Computed values

| crystal | space group | case | functional | calculated band gap [eV] |
|---|---|---|---|---|
| Sc2IrO6 (001) surface | P4_2/mnm, no. 136 | 4.7 Å film | DFT (r2SCAN) | 0.0 |
| V5GaAl2 | - | thin (100)-oriented layer, about 9 Å thick ({110} on the underlying tetragonal axes), with In for the outermost Al | hybrid DFT (HSE06) | 0.0 |
| ULa2O6 (11-20) surface | P-3m1, no. 164 | 5.9 Å film | HISS+SOC | 4.2 |
| MgLaSn (100) surface | P4/nmm, no. 129 | 4.6 Å film | optB88-vdW | 0.0 |
| BaMgAg | I4/mmm, no. 139 | - | hybrid DFT (HSE06) | 0.0 |
| Fe2Ge | - | (110) film, about 11 Å thick, with Co for the outermost Fe | BEEF-vdW | 0.0 |
| ordered CuIn0.5Ga2.5P2S2 | I-42m, no. 121 | - | AM05 | 0.6 |
| Sn4PtS5Se5 | Cm, no. 8 | atomically thin sheet, 2 layers | rSCAN | 1.2 |
| In2GeS | I-42d, no. 122 | - | DFT-LDA | 0.0 |
| RbClF | I4/mmm, no. 139 | - | rSCAN | 3.6 |
| CdBe2Se2S | Cc, no. 9 | - | hybrid DFT (HSE06) | 3.5 |
| NiAg2Cu5 | Cm, no. 8 | - | hybrid DFT (HSE06) | 0.0 |